DFT results

amorphous In-Ga mixed oxide with a molar In-to-Ga ratio of 2:1, Ga atom (neighbours O at 1.80, 1.88 and 1.91 Å; H at 1.74 Å; nearest metal In at 3.21 Å; 1.74 Å from the defect) at an O vacancy holding two H (charge +2; as one H on metal and a hydroxyl; the missing O was bonded to 2 In and 1 Ga; nearest metals Ga at 1.9 Å, In at 2.2 Å, In at 2.2 Å, In at 3.4 Å and In at 3.7 Å) by r²SCAN (remark: not checked against measurements; a learned potential made the glass; without the cell's charged background, about 0.2 eV higher per unit of positive charge; with the core hole its sign may differ) => initial-state ΔBE(Ga 1s) vs. the Ga mean in the defect-free film 0.68 eV, Ga 1s binding energy shift without final-state effects, relative to the same atom in the absence of the defect 0.65 eV
amorphous In-Ga oxide (In:Ga = 1:5), Ga atom (bonded to 4 O; 2.85 Å from the defect) at interstitial H (charge -1; as H on metal; nearest metals Ga at 1.5 Å, Ga at 2.7 Å, Ga at 2.8 Å, Ga at 2.9 Å and Ga at 3.1 Å) by r²SCAN (remark: not checked against measurements; a learned potential made the glass; usually not the lowest form at this charge; without the cell's charged background, about 0.2 eV higher per unit of positive charge; with the core hole its sign may differ) => initial-state ΔBE(Ga 1s) vs. the Ga mean in the defect-free film 0.23 eV, Ga 1s binding energy shift without final-state effects, relative to the same atom in the absence of the defect -0.12 eV